DFT results

At the a collision-limit estimate on PBE0-D3(BJ) level, the gas-phase reaction ReI3 → ReI2 + I (remark: not checked against measurements) shows a common logarithm of an upper bound on the high-pressure-limit rate constant in s⁻¹ at 200 °C of -7.7, a common logarithm of an upper bound on the high-pressure-limit rate constant in s⁻¹ at 300 °C of -3.7 and a common logarithm of an upper bound on the high-pressure-limit rate constant in s⁻¹ at 400 °C of -0.9.
At the RPBE//rev-vdW-DF2 level, Al(CH3) adsorbed on Al-terminated θ-CuAl2(001) (periodic surface cell of 1.46 square nanometres) (remark: not checked against measurements; the surface itself rearranges; lies above a mixture of thinner and denser layers in rev-vdW-DF2) shows an E_f per adsorbate at 2.7 nm⁻² (average, referenced to Al(s), CH4(g) and H2(g)) of 0.33 eV and an E_f per adsorbate at 4.1 nm⁻² (average, referenced to Al(s), CH4(g) and H2(g)) of 0.39 eV.
At the r2SCAN-D4//ωB97X-D3(BJ) level, the gas-phase dissociative ionization e⁻ + HfCp(OMe)2 → HfCp(OMe) + OCH3⁺ (rearranged) + 2 e⁻ (remark: not checked against measurements) shows a thermochemical threshold at 0 K of 12.47 eV.
At the scalar-relativistic r2SCAN level, a free pair of neutral cobalt and cesium atoms (lowest state found, referenced to the free atoms) (remark: not checked against measurements) shows a V(r = 0.3 Å) of 9048.4 eV, a V(r = 0.35 Å) of 6083.6 eV, a V(r = 0.4 Å) of 4267.7 eV, a V(r = 0.45 Å) of 3034.6 eV, a V(r = 0.5 Å) of 2162.9 eV and a V(r = 0.6 Å) of 1170.6 eV.
According to CCSD(T)//ωB97X-D3(BJ), the gas-phase dissociative ionization e⁻ + SbMe2(NHMe) → SbMe(NHMe) + CH3⁺ + 2 e⁻ (remark: not checked against measurements) has a thermochemical threshold at 0 K of 12.27 eV.
At the r2SCAN + Landauer transport level, a symmetric [1-10] tilt grain boundary on the (112) plane of C11b MoSi2 containing Ag in place of Si (areal solute density 1.22 atoms/nm²) (remark: this method missed its lab check on pure metals' clean boundaries; may not be converged; sensitive to the cell, as the crystal has few channels) shows a solute-induced increase in specific grain boundary resistance of 1.1 fΩ m², a resistance-area product of 15.9 fΩ m², a mean reflection coefficient for electrons of 67.4 % and an areal Landauer conductance of 0.04230 ×10¹⁵ S/m².
At the r2SCAN on HSE06 geometries level, Fe on Hf's site in monoclinic HfO2 [P21/c] (charge +2, spin 3, about C1 symmetry, nucleus: O with 1 Fe at 1.80 Å and 2 Hf at 2.16 to 2.18 Å, 1.8 Å from the atom with the most spin) (remark: a lower, rearranged state exists) shows an e²qQ/h for ¹⁷O of -4.20 MHz and a site spin magnetisation (Voronoi-cell integration) of 0.185 electrons.
At the PBEsol + harmonic transition-state theory on rescaled r2SCAN geometries and vibrations level, migration of the O interstitial in hafnium nitride [No. 225] (P_H2O = P_H2 = 1 bar, hypothetical dilute solution with compound formation suppressed) (remark: not checked against measurements) shows a base-10 logarithm of the permeability in atoms per meter per second at 100 °C of -41.7, a base-10 logarithm of the permeability in atoms per meter per second at 400 °C of -13.9 and a base-10 logarithm of the permeability in atoms per meter per second at 800 °C of -0.9.
At the PBE0-D3(BJ)//ωB97X-D3(BJ) level, cleavage of the ZnF–F bond in gas-phase ZnF2 (remark: not checked against measurements) shows a BDE(0 K) of 4.96 eV.
According to RPBE//rev-vdW-DF2, the reaction cyclo[C(CH2CH3)(Si)CHCHCHCH]* → (EtCp)* + Si* on Ru/Si-terminated CsCl-type RuSi(110) (remark: not checked against measurements) has a ΔE_r (each adsorbed species calculated separately) of 0.29 eV.
According to CCSD(T)//ωB97X-D3(BJ), gaseous BCl2(NMe2) (name: dichloro(dimethylamino)borane) (remark: not checked against measurements; the ion is at best metastable; a dipole-bound anion wouldn't show in this basis) has an electron affinity (adiabatic) of -0.61 eV.
At the binary-encounter-Bethe (BEB) theory on Hartree-Fock orbitals with an ωB97M-V threshold level, gaseous V(O)Me (name: methyloxovanadium) (remark: not checked against measurements; Hartree-Fock's electronic state may differ from DFT's) shows a total EI cross section (10 eV) of 0.186 Å², a total EI cross section (12 eV) of 0.495 Å², a total EI cross section (15 eV) of 1.41 Å², a total EI cross section (20 eV) of 3.31 Å², a total EI cross section (30 eV) of 5.76 Å² and a total EI cross section (50 eV) of 7.78 Å².
According to DFT (r2SCAN), an O atom (bonded to 3 In; to 4 In without the defect; 3.25 Å from the defect) at an O vacancy holding two H (charge +2; as one H on metal and a hydroxyl; the missing O was bonded to 4 In; nearest metals In at 2.1 Å, In at 2.2 Å, In at 2.3 Å, In at 2.7 Å and In at 3.6 Å) in amorphous In-Ga-Zn-O (In:Ga:Zn = 4:1:1) (remark: not checked against measurements; a learned potential made the glass; includes a lasting rearrangement of the glass; without the cell's charged background, about 0.2 eV higher per unit of positive charge; with the core hole its sign may differ) has an initial-state ΔBE(O 1s) vs. the O mean in the defect-free film of -0.38 eV and an initial-state O 1s core-level binding energy shift relative to the same atom in the defect-free structure of 0.15 eV.
At the RPBE-D3//r2SCAN+rVV10 level, butanal adsorbed on β-Si3N4(0001) with 6.0 NH2 and 6.0 NH per nm² (coverage 0.67 × 10¹⁴ cm⁻², molecular state) (remark: not checked against measurements; at best metastable, as a reacted form is lower in r2SCAN+rVV10) shows an adsorption energy E_ads (negative = exothermic) of -0.52 eV.
At the PBE0-D3(BJ)/SMD//B3LYP-D4 with no outer waters and a literature proton hydration energy level, the aqueous half-reaction [Cu(H3SiO4)(H2O)5]⁺ + e⁻ ⇌ [Cu(H3SiO4)(H2O)] + 4 H2O (ligand, in any protonation state: silicate) (remark: the same calculation in ωB97M-V/SMD missed its lab check; the method's mean absolute error on like measurements is 0.38 V) shows a standard electrode potential vs SHE of 0.52 V.
At the rev-vdW-DF2//r2SCAN+rVV10 level, the reaction O-H* + Ru(PhEt)(Et-chd) → O-Ru(Et-chd)(PhEt·H)* (Ru(PhEt)(Et-chd) = (1-ethyl-1,4-cyclohexadiene)(ethylbenzene)ruthenium) on amorphous TiO2 with 4.1 OH per 100 Å² of surface (1.46 nm² periodic slab model) (remark: not checked against measurements; one patch of a glass that a learned potential made) shows an energy change of reaction from isolated reactants to adsorbed products of -1.01 eV.
At the r2SCAN+rVV10//rev-vdW-DF2 level, the Hacac/Ir(111) adsorption system (Hacac: acetylacetone (enol)) (remark: the same calculation in rev-vdW-DF2 missed its lab check on binding energies) shows a free energy of adsorption with harmonic vibrational contributions at 200 °C and 10 Pa of -0.49 eV, a free energy of adsorption with harmonic vibrational contributions at 300 °C and 10 Pa of -0.18 eV and a free energy of adsorption with harmonic vibrational contributions at 400 °C and 10 Pa of 0.12 eV.
At the r2SCAN+rVV10 level, a •C≡C3 dangling-bond defect centered on a top-layer Si site near the SiO2/4H-SiC{0001} interface (model 4) (0.9 Å into the 4H-SiC from interface 1, the Si face, (0001), of 4H-SiC against SiO2, total charge 0, reaction: C-H + HF → C-F + H2) (remark: one path at one site in one model; an end point may not be fully relaxed; not checked against measurements) shows a reaction energy of 0.96 eV.
At the r2SCAN+rVV10 level, an interstitial Na atom in h-boron nitride (remark: a lower state may be missing) shows a number of unpaired spins in charge state +1 of 0.0 and a number of unpaired spins in charge state 0 of 1.
At the LAK on r2SCAN geometries level, an O atom (bonded to 2 In and 1 Ga at 1.84 to 2.21 Å) (the lower in coupling of 2 such) in amorphous ternary oxide containing indium and gallium in a mole ratio of 1 to 2 (quenched structure 2, no defects) (remark: such values missed their lab check; a learned potential made the glass) shows a ¹⁷O quadrupolar coupling constant C_Q of 4.28 MHz.
According to DFT (r2SCAN), Cr on Sc's site in Al3Sc [Pm-3m] (remark: not checked against measurements) has a defect formation energy relative to the lowest-energy Cr site at the Al-rich limit where a native defect becomes spontaneous of 0.00 eV, a defect formation energy relative to the lowest-energy Cr site at the Sc-rich limit where a native defect becomes spontaneous of 2.12 eV and a ΔE_f relative to the most stable Cr site (midpoint chemical potentials) of 0.39 eV.
At the scalar-relativistic r2SCAN level, an isolated pair of neutral Ar and I atoms (lowest electronic state found, spin-unrestricted) shows a N↑ − N↓ at 1.3 Å separation of 1, a N↑ − N↓ at 1.4 Å separation of 1, a N↑ − N↓ at 1.5 Å separation of 1, a N↑ − N↓ at 1.6 Å separation of 1, a N↑ − N↓ at 1.8 Å separation of 1 and a N↑ − N↓ at 2 Å separation of 1.
According to rev-vdW-DF2 on r2SCAN+rVV10 geometries, one Li atom on free-standing monolayer 1H-MoSe2 with one Se vacancy in the upper face (remark: not checked against measurements; the top is a crossing of two electronic states) has a crossing barrier from the upper face to the lower face, with the landed adatom as initial state of 3.79 eV and a bottom-to-top penetration barrier (E_b) from the as-landed adsorbed state of 3.42 eV.
At the r2SCAN on r2SCAN+rVV10 geometries level, one Xe atom in non-crystalline SiO2 (guest in the most stable position of one cell, its centre 3.63 Å from the nearest atom of the empty glass, nearest guest–host pair Xe–O at 3.64 Å) (remark: not checked against measurements; a learned potential made the glass) shows a solution energy (relative to the free gas, negative if bound) of -0.10 eV.